Computed values

crystal, space group, system, functional, remark, result
TiNb3CN3, P3m1, -0.8% biaxial strain in the (0001) plane, PET-OMAD-S (machine-learned potential), -, E_strain 1.062 meV atom⁻¹; average in-plane stress (tensile positive) -2.068 GPa
hexagonal TlCuO2, P63/mmc, (0001) in-plane biaxial strain of +1.5%, r2SCAN, -, E_strain 2.586 meV atom⁻¹; average in-plane stress (tensile positive) 1.867 GPa
monoclinic Bi3SbV4O16, P2, (100) in-plane biaxial strain of -1.6%, PET-OMat-S (machine-learned potential), -, E_strain 2.439 meV atom⁻¹; average in-plane stress (tensile positive) -1.832 GPa
Y2AgCd, P4/mmm, +2.4% biaxial strain in the (001) plane, BLYP, doubtful, E_strain 6.701 meV atom⁻¹
PbTi3O7, P21/m, -1.5% uniaxial strain along [010], PET-OMat-S (machine-learned potential), -, E_strain 1.794 meV atom⁻¹; uniaxial stress σ (positive in tension) -3.045 GPa
monoclinic C7H4Cl2O, P21, (001) in-plane biaxial strain of -1.5%, r²SCAN+D3(BJ), -, E_strain 0.196 meV atom⁻¹; average in-plane stress (tensile positive) -0.243 GPa
monoclinic Sr4CuAg3Zn2, Cm, (001) in-plane biaxial strain of -1%, PBEsol, -, E_strain 1.214 meV atom⁻¹; average in-plane stress (tensile positive) -0.746 GPa
tetragonal Ca3W2N6, I4/mmm, (001) in-plane biaxial strain of +2%, PET-OMat-S (machine-learned potential), -, E_strain 9.286 meV atom⁻¹; average in-plane stress (tensile positive) 6.179 GPa
monoclinic Sc8Pt4Cu2ZnCd, P2/m, -2.4% biaxial (001) strain at constant perpendicular cell length, r2SCAN, doubtful, E_strain 18.65 meV atom⁻¹
rhombohedral MgAl2O4, R3m, "uniaxially strained by -3.6% along [11-20], zero transverse strain", rigid-ion Morse (force field), -, E_strain 14.10 meV atom⁻¹; uniaxial stress σ (positive in tension) -13.85 GPa
monoclinic Y6Si2PTe3, C2/m, (001) in-plane biaxial strain of +3%, PET-OMat-S (machine-learned potential), -, E_strain 16.16 meV atom⁻¹; average in-plane stress (tensile positive) 3.095 GPa
monoclinic Sr2Ni2SnSi3, Cm, uniaxial strain ε = +1.5% along [100], MACE-MPA-0 (machine-learned potential), -, E_strain 1.407 meV atom⁻¹; uniaxial stress σ (positive in tension) 1.480 GPa